Within DFT (PBE), praseodymium ruthenium aluminum boride (PrRu2Al2B) (space group P4/mmm) is found to have an E_f of -0.61 eV per atom.
sodium silver palladium fluoride (NaAgPdF6) (space group P312) was studied in r²SCAN+rVV10, where its E_f equals -1.80 eV per atom.